Calculations on the etch step (*O)Si(OH)3 + H2O(g) → *OH + Si(OH)4(g) (H2O breaking the last Si-O back bond; once the site has reacted with 1 H2O) on hydroxylated α-quartz SiO2(0001) (9.7 geminal silanols/nm²) (supercell cross-section 1.44 nm²) with transition-state theory on r2SCAN+rVV10 (remark: this method missed its lab check on barriers; a higher saddle may lie on the way; the products lie above the transition state) yield a log10 of the elementary-step rate per free surface site in s⁻¹ from the gas at p = 1 Torr and T = 25 °C of -11.7, a log10 of the elementary-step rate per free surface site in s⁻¹ from the gas at p = 1 Torr and T = 250 °C of -6.2, a log10 of the elementary-step rate per free surface site in s⁻¹ from the gas at p = 1 Torr and T = 600 °C of -3.1, a log10(k/s⁻¹) for barrier crossing from the adsorbed state at 25 °C of -11.2, a log10(k/s⁻¹) for barrier crossing from the adsorbed state at 250 °C of -1.2 and a log10(k/s⁻¹) for barrier crossing from the adsorbed state at 600 °C of 4.1.
With transition-state theory on rev-vdW-DF2//r2SCAN+rVV10, we obtain for the etch step CHF3(g) → CHF2 (on 1 Si) + F (on 1 Si) (CHF3 breaking its C-F bond) on clean p(2×2)-reconstructed Si(100) surface with buckled dimers (1.18 nm^2 surface supercell) (remark: not checked against measurements) a log10 of the gas-surface reaction rate per open site in s⁻¹ at 1 Torr and 25 °C, gas phase as the initial state of -4.0, a log10 of the gas-surface reaction rate per open site in s⁻¹ at 1 Torr and 250 °C, gas phase as the initial state of -1.5, a log10 of the gas-surface reaction rate per open site in s⁻¹ at 1 Torr and 600 °C, gas phase as the initial state of 0.1, a log10(k/s⁻¹) from the adsorbed state at 25 °C of 3.0 and a log10(k/s⁻¹) from the adsorbed state at 250 °C of 6.7.
With transition-state theory on RPBE//r2SCAN+rVV10, we obtain for the reaction N-AlMe2* + H → N-AlMe* + CH4 (ligand's removal by a hydrogen atom; following N-H* + AlMe3 → N-AlMe2* + CH4; the grafted Al is bonded to one N and one NH2 of the surface) on AlN(10-10) with Al-NH2 and N-H surface groups, one on each top Al and N atom (periodic surface cell, 0.93 nm²) (remark: not checked against measurements) a common logarithm of the barrier-crossing frequency per free site, in s⁻¹, from the gas at 1 Torr and 100 °C of -3.7, a common logarithm of the barrier-crossing frequency per free site, in s⁻¹, from the gas at 1 Torr and 200 °C of -1.7, a common logarithm of the barrier-crossing frequency per free site, in s⁻¹, from the gas at 1 Torr and 300 °C of -0.5 and a common logarithm of the barrier-crossing frequency per free site, in s⁻¹, from the gas at 1 Torr and 400 °C of 0.4.
Calculations on the reaction SiH2Cl2(g) → SiH2Cl* + Cl* (dissociative adsorption; SiH2Cl goes to the Sn atom and Cl to the Si atom) at the two atoms of one dimer (bare Si and bare Sn) on otherwise H-terminated Si(001)-(2×1) (periodic surface cell, 2.36 nm²) with transition-state theory on rev-vdW-DF2//r2SCAN+rVV10 (remark: r2SCAN+rVV10 missed its lab check on barriers; a barrierless path may exist) yield a common logarithm of the barrier-crossing frequency per free site, in s⁻¹, from the gas at 1 Torr and 400 °C of 0.5, a common logarithm of the barrier-crossing frequency per free site, in s⁻¹, from the gas at 1 Torr and 600 °C of 0.8, a common logarithm of the barrier-crossing frequency per free site, in s⁻¹, from the gas at 1 Torr and 800 °C of 1.0, a common logarithm of the barrier-crossing frequency per free site, in s⁻¹, from the gas at 1 Torr and 1000 °C of 1.2, a log10(k/s⁻¹) from the adsorbed state at 400 °C of 8.7 and a log10(k/s⁻¹) from the adsorbed state at 600 °C of 9.4.
With transition-state theory on rev-vdW-DF2//r2SCAN+rVV10, we obtain for the reaction SiHCl3(g) → SiHCl2* + Cl* (dissociative adsorption; SiHCl2 goes to the Ge atom and Cl to the Si atom) at the two atoms of one dimer (bare Ge and bare Si) on otherwise H-terminated Ge(001)-(2×1) (periodic surface cell, 2.56 nm²) (remark: r2SCAN+rVV10 missed its lab check on barriers) a common logarithm of the barrier-crossing frequency per free site, in s⁻¹, from the gas at 1 Torr and 300 °C of 0.7, a common logarithm of the barrier-crossing frequency per free site, in s⁻¹, from the gas at 1 Torr and 400 °C of 0.8, a common logarithm of the barrier-crossing frequency per free site, in s⁻¹, from the gas at 1 Torr and 500 °C of 0.9, a log10(k/s⁻¹) from the adsorbed state at 300 °C of 8.8, a log10(k/s⁻¹) from the adsorbed state at 400 °C of 9.2 and a log10(k/s⁻¹) from the adsorbed state at 500 °C of 9.6.
With transition-state theory on rev-vdW-DF2//r2SCAN+rVV10, we obtain for the reaction H2(g) + CH3* → H* + CH4(g) (exchange with a surface group; the molecule's H atom bonds to the surface group's C atom, and the rest of the molecule stays on the surface) at a surface Ga atom on otherwise clean GaP(001)-2×4 with mixed dimers (a neighbouring P bears H, 2.36 nm² cell) (remark: not checked against measurements) a common logarithm of the barrier-crossing frequency per free site, in s⁻¹, from the gas at 1 Torr and 400 °C of -9.0, a common logarithm of the barrier-crossing frequency per free site, in s⁻¹, from the gas at 1 Torr and 550 °C of -6.7 and a common logarithm of the barrier-crossing frequency per free site, in s⁻¹, from the gas at 1 Torr and 700 °C of -5.0.
Calculations on the ligand transfer F* + SiCl2(CH3)2 → Cl* + SiFCl(CH3)2, which hands Cl to a top Zr atom (originally bonded to 5 F and 3 O) on fluorinated monoclinic ZrO2(-111), with 18.0 F per nm² (1.33 nm² cell) with transition-state theory on ωB97M-V//r2SCAN+rVV10 (remark: r2SCAN+rVV10 missed its lab check on barriers; the products lie above the transition state; the starting site has a lower form; the surface is metastable, as it has a lower form) yield a log10 of the gas-surface reaction rate per open site in s⁻¹ at 1 Torr and 150 °C, gas phase as the initial state of -6.9, a log10 of the gas-surface reaction rate per open site in s⁻¹ at 1 Torr and 250 °C, gas phase as the initial state of -5.6, a log10 of the gas-surface reaction rate per open site in s⁻¹ at 1 Torr and 350 °C, gas phase as the initial state of -4.6, a log10(k/s⁻¹) from the adsorbed state at 150 °C of -1.8, a log10(k/s⁻¹) from the adsorbed state at 250 °C of 0.7 and a log10(k/s⁻¹) from the adsorbed state at 350 °C of 2.4.
Calculations on the etch step SF6(g) → F (on 2 Cu) + F (on 3 Cu) + SF4 (on 1 Cu), where the SF4 is held only through its F, with no bond from its S to the surface (SF6 breaking its S-F bond) on bare Cu(111) (0.88 nm² cell) with transition-state theory on RPBE//r2SCAN+rVV10 (remark: not checked against measurements; a structure isn't fully relaxed) yield a log10 of the gas-surface reaction rate per open site in s⁻¹ at 1 Torr and 25 °C, gas phase as the initial state of -7.9, a log10 of the gas-surface reaction rate per open site in s⁻¹ at 1 Torr and 250 °C, gas phase as the initial state of -2.6 and a log10 of the gas-surface reaction rate per open site in s⁻¹ at 1 Torr and 600 °C, gas phase as the initial state of 0.5.
With transition-state theory on HSE06-D3(BJ)//r2SCAN+rVV10, we obtain for the etch step (*Ge)3GeCl + H2O(g) → (*Ge)3Ge(OH) + HCl(g) (H2O replacing Cl) on Cl-terminated Ge(111) (one Cl per surface Ge atom) (supercell cross-section 1.25 nm²) (remark: r2SCAN+rVV10 missed its lab check on barriers) a log10 of the elementary-step rate per free surface site in s⁻¹ from the gas at p = 1 Torr and T = 25 °C of -12.3, a log10 of the elementary-step rate per free surface site in s⁻¹ from the gas at p = 1 Torr and T = 250 °C of -6.4, a log10 of the elementary-step rate per free surface site in s⁻¹ from the gas at p = 1 Torr and T = 600 °C of -3.2 and a log10(k/s⁻¹) for barrier crossing from the adsorbed state at 25 °C of -5.9.
Calculations on the etch step HF(g) → F (on 1 Ti) + H (on 1 O) (HF splitting its H-F bond, starting over Ti and O) on hydroxylated anatase TiO2(001) bearing 4.7 terminal OH groups per nm² (1.28 nm^2 surface supercell) with transition-state theory on r2SCAN+rVV10 (remark: not checked against measurements) yield a log10 of the gas-surface reaction rate per open site in s⁻¹ at 1 Torr and 600 °C, gas phase as the initial state of 4.7, a log10(k/s⁻¹) from the adsorbed state at 25 °C of 11.3, a log10(k/s⁻¹) from the adsorbed state at 250 °C of 11.6 and a log10(k/s⁻¹) from the adsorbed state at 600 °C of 11.8.
Calculations on the reaction SiCl2(g) + H* → SiHCl2* (insertion in a surface bond) at a surface C atom at a step's edge on H-terminated 4H-SiC(0001) with bilayer steps (periodic surface cell, 2.62 nm²) with transition-state theory on r2SCAN+rVV10 (remark: not checked against measurements) yield a common logarithm of the barrier-crossing frequency per free site, in s⁻¹, from the gas at 1 Torr and 1100 °C of -3.9, a common logarithm of the barrier-crossing frequency per free site, in s⁻¹, from the gas at 1 Torr and 1350 °C of -2.9, a common logarithm of the barrier-crossing frequency per free site, in s⁻¹, from the gas at 1 Torr and 1600 °C of -2.1 and a log10(k/s⁻¹) from the adsorbed state at 1100 °C of 5.1.
With transition-state theory on RPBE//r2SCAN+rVV10, we obtain for the reaction Si2H6(g) → SiH3* + SiH3* (dissociative adsorption; SiH3 goes to the Ge atom and SiH3 to the Sn atom) at the two atoms of one dimer (bare Ge and bare Sn) on otherwise H-terminated Ge(001)-(2×1) (periodic surface cell, 2.56 nm²) (remark: r2SCAN+rVV10 missed its lab check on barriers) a common logarithm of the barrier-crossing frequency per free site, in s⁻¹, from the gas at 1 Torr and 300 °C of -6.6, a common logarithm of the barrier-crossing frequency per free site, in s⁻¹, from the gas at 1 Torr and 400 °C of -5.4 and a common logarithm of the barrier-crossing frequency per free site, in s⁻¹, from the gas at 1 Torr and 500 °C of -4.5.
Calculations on the ligand transfer F* + BCl3 → Cl* + BFCl2, which hands Cl to a top Sn atom (originally bonded to 6 F) on SnF4 (001) surface (1.65 nm^2 surface supercell) with transition-state theory on HSE06-D3(BJ)//r2SCAN+rVV10 (remark: r2SCAN+rVV10 missed its lab check on barriers) yield a log10 of the gas-surface reaction rate per open site in s⁻¹ at 1 Torr and 150 °C, gas phase as the initial state of -4.1, a log10 of the gas-surface reaction rate per open site in s⁻¹ at 1 Torr and 250 °C, gas phase as the initial state of -3.2, a log10 of the gas-surface reaction rate per open site in s⁻¹ at 1 Torr and 350 °C, gas phase as the initial state of -2.5, a log10(k/s⁻¹) from the adsorbed state at 150 °C of 4.3, a log10(k/s⁻¹) from the adsorbed state at 250 °C of 5.6 and a log10(k/s⁻¹) from the adsorbed state at 350 °C of 6.5.
With transition-state theory on rev-vdW-DF2//r2SCAN+rVV10, we obtain for the ligand transfer F* + BCl3 → Cl* + BFCl2, which hands Cl to a top Hf atom (originally bonded to 5 F and 3 O) on fluorinated (-111)-oriented slab of monoclinic HfO2 with 18.3 × 10¹⁴ fluorine atoms per cm² (1.31 nm^2 surface supercell) (remark: r2SCAN+rVV10 missed its lab check on barriers; a lower path may exist; a surface atom is also pulled from its site; the starting site has a lower form; the surface is metastable, as it has a lower form) a log10 of the gas-surface reaction rate per open site in s⁻¹ at 1 Torr and 150 °C, gas phase as the initial state of -5.2, a log10 of the gas-surface reaction rate per open site in s⁻¹ at 1 Torr and 250 °C, gas phase as the initial state of -3.9, a log10 of the gas-surface reaction rate per open site in s⁻¹ at 1 Torr and 350 °C, gas phase as the initial state of -3.1, a log10(k/s⁻¹) from the adsorbed state at 150 °C of 2.4, a log10(k/s⁻¹) from the adsorbed state at 250 °C of 4.2 and a log10(k/s⁻¹) from the adsorbed state at 350 °C of 5.4.
Calculations on the ligand transfer F* + HCl → Cl* + HF, which hands Cl to a top Li atom (originally bonded to 5 F) on LiF (100) surface (1.18 nm^2 surface supercell) with transition-state theory on RPBE//r2SCAN+rVV10 (remark: r2SCAN+rVV10 missed its lab check on barriers; a lower path may exist) yield a log10 of the gas-surface reaction rate per open site in s⁻¹ at 1 Torr and 150 °C, gas phase as the initial state of -5.5, a log10 of the gas-surface reaction rate per open site in s⁻¹ at 1 Torr and 250 °C, gas phase as the initial state of -3.9 and a log10 of the gas-surface reaction rate per open site in s⁻¹ at 1 Torr and 350 °C, gas phase as the initial state of -2.8.
Calculations on the reaction N-H* + MoF6 → N-MoF5* + HF (first ligand exchange) on β-Si3N4 (0001) surface with NH2 and NH densities of 6.0 and 6.0 nm⁻², respectively (periodic surface cell, 1.50 nm²) with transition-state theory on HSE06-D3(BJ)//r2SCAN+rVV10 (remark: r2SCAN+rVV10 missed its lab check on barriers; a lower path may exist) yield a common logarithm of the barrier-crossing frequency per free site, in s⁻¹, from the gas at 1 Torr and 200 °C of 0.0, a common logarithm of the barrier-crossing frequency per free site, in s⁻¹, from the gas at 1 Torr and 300 °C of 0.1, a common logarithm of the barrier-crossing frequency per free site, in s⁻¹, from the gas at 1 Torr and 400 °C of 0.2, a log10(k/s⁻¹) from the adsorbed state at 100 °C of -1.1, a log10(k/s⁻¹) from the adsorbed state at 200 °C of 1.8 and a log10(k/s⁻¹) from the adsorbed state at 300 °C of 3.7.